Simulation summary

Compound	Case	Theory	Remark	Result
β-Si₃N₄(0001) surface terminated with 6.0 OH nm⁻² and 6.0 NH nm⁻²	reaction O-H* + HfCl4 → O-HfCl3* + HCl at a full inhibitor layer of bis(dimethylamino)dimethylsilane (bound by SiMe2(NMe2)2 + H* → SiC4H12N* + C2H7N; 2.0 per nm²), 1.50 nm² surface unit cell, gas-phase pressure of 10 Pa	transition-state theory on optB88-vdW//r2SCAN+rVV10	not checked against measurements; the slab has a lower form; with estimated vibrations	log10(net TOF / s⁻¹) at 150 °C, without competing reactions -7.8; log10(net TOF / s⁻¹) at 250 °C, without competing reactions -6.5; log10(net TOF / s⁻¹) at 350 °C, without competing reactions -5.7
low-k organosilicate glass (SiCOH) with a 1:1 CH3:Si ratio (Si₂₂C₂₂O₃₃H₆₆ supercell)	one triplet O2 molecule, saddle point at a single cell's diffusion bottleneck, whose center is 1.68 Å from the closest atom of the guest-free glass, closest contact d(O–H) = 2.18 Å	r2SCAN+rVV10	the glass is a bond-switching model; the search can miss sites where the gas takes an electron or reacts; what the saddle joins is unconfirmed; the barrier is only a lower bound for its path; a lower path may be missing; the top is approximate, as no saddle converged	Bader charge q_mol of the molecule -0.04 e; proportion of the isolated molecule's spin that remains localised on it 0.98; intramolecular bond length 1.224 angstrom; greatest distance moved by any atom of the glass 1.53 angstrom; energy cost of deforming the glass 0.28 eV